[DFT-r2SCAN] tetragonal Al2 Co2 Mn2 Ni1 Pt1 (P-4m2): small-sphere absorption in water over the 400–700 nm range = 12 μm²/μm³, small-sphere absorption in water over the 700–1350 nm range = 9.4 μm²/μm³